* Zr4PdAu (I422): HSE06 electronic density of states near the Fermi level (within about 0.2 eV) 0.705 states/eV per atom, C11 178.0 GPa, C12 124.6 GPa, C13 92.56 GPa, C33 206.5 GPa, C44 34.65 GPa
* Sr₂CaTe₃ (No. 164): PBEsol ΔHf -1.70 eV atom⁻¹
* V₄Pt (No. 166): PET-MAD-S 1.6 (machine-learned potential) C44 75.45 GPa, Poisson's ratio (Voigt–Reuss–Hill average) 0.344, longitudinal wave velocity of the polycrystalline aggregate 5.338 km s⁻¹, vt (polycrystal) 2.605 km s⁻¹, θD from the mean sound velocity 365.9 K
* PtAs₂ (No. 205): PBEsol shear modulus (VRH average) 91.45 GPa, Young's modulus (Voigt–Reuss–Hill average) 229.5 GPa, C11 325.0 GPa, C12 71.58 GPa, C44 73.35 GPa